Formula, Symmetry, System, Theory, Specific surface energy [J/m²]
tetragonal RhIr3, I4/mmm, "(100) face, 3.8 Å thick film", PBEsol, 3.16
tetragonal CoIrSi4, P4/mmm, "(101) face, 6.4 Å thick film", r2SCAN, 1.29